First-principles data

Crystal	Space group	System	Theory	DOS within ~0.2 eV of E_F [states/eV per atom]
hafnium molybdenum silicide Hf2MoSi2	No. 127	(101) surface, film thickness 11.4 Å	r2SCAN meta-GGA	0.459